DFT results

SevenNet-0 (machine-learned potential) gives La2AlRuO6 in No. 148 a volume of 12 Å³ per atom.
DFT-r2SCAN gives PtMnSb in No. 119 (remark: not the ground state) a computed band gap of 0.0 eV.